Q: What does HSE06 give for BiInAu2Pd in P3m1, trigonal?
A: The atomic volume is 25 Å³/atom.